Calculated properties

1. TiTaCo intermetallic (space group I4mm): PBEsol shear modulus 68 GPa, Young's modulus 182 GPa
2. Cu5Sn2 (space group R-3m): r²SCAN volume 15.4 Å³ per atom
3. Tl<sub>2</sub>CuAsO<sub>4</sub> (space group P2<sub>1</sub>): r²SCAN electronic permittivity by r2SCAN 4.77
4. Li3Zn3GaAs4 (space group P-43m): r²SCAN computed band gap 0.90 eV
5. Zr8C2N (space group C2/m): r²SCAN energy of formation -0.69 eV per atom
6. gadolinium monoxide (space group R-3m): r2SCAN+rVV10 net moment 0.00 μB per atom
7. yttrium tungsten oxide Y<sub>2</sub>W<sub>2</sub>O<sub>7</sub> (space group I4<sub>1</sub>/a), (1 0 0) surface: r2SCAN+U surface energy 1.46 J/m²
8. praseodymium neodymium fluoride PrNdF<sub>6</sub> (space group P321): r²SCAN energy of formation -4.45 eV per atom